Simulation summary

interstitial H near the interface of Si3N4 on Si(111), 0.1 Å into the amorphous Si3N4 from interface 2, bonded to 1 N at charge +1, bonded to 1 Si at charge -1 by HSE06 (remark: one site in one model; this method missed its lab check) -> isotropic HFCC (29Si) of the atom with the largest spin population, charge state 0 -260.2 MHz